First-principles data

Within PBEsol, Cu substituting for Ni in FeNiAs (P-62m) (1 in 9) (remark: not the ground state) is found to have a lattice constant a of 5.970 Å, a lattice constant c of 3.484 Å, a mean distance from the doped site to its 4 nearest neighbours of 2.342 Å and a change in volume per atom of 0.503 %.